First-principles data

We ran DFT-r2SCAN on Ni2Rh9Cu (space group P4/mmm) and found that its volume magnetization μ_0M is 0.52 T and its DOS spin polarization at E_F is -37 %.
We ran r2SCAN+rVV10 shifted to the HSE06 gap on 2H-WS2 (space group P63/mmc, No. 194) and found that its calculated E_onset − E_g is 0.64 eV, its direct absorption onset at α = 10 μm⁻¹ is 2.32 eV, its optical absorption coefficient for vertical transitions at a wavelength of 589 nm is 0.00 per μm and its ideal solar cell efficiency η (thickness L = 0.5 μm, direct absorption) is 11.0 %.
We ran r2SCAN+rVV10 on Cs4RbCa3Br12 (space group Im-3m, No. 229) and found that its average interband contribution to Im(ε) in the 800–2500 nm range is 0.12.
When Cu2MgAlSe4 (space group I-42m, No. 121) is calculated with DFT-r2SCAN, the magnitude of e²qQ/h at the Mg site is 1.50 MHz, the highest Mg NQR frequency is 0.451 MHz, the EFG V_zz (Al) is -0.40 ×10²¹ V/m², the EFG asymmetry parameter η at the Al site is 0.00, the magnitude of e²qQ/h at the Al site is 1.42 MHz and the highest Al NQR frequency is 0.427 MHz.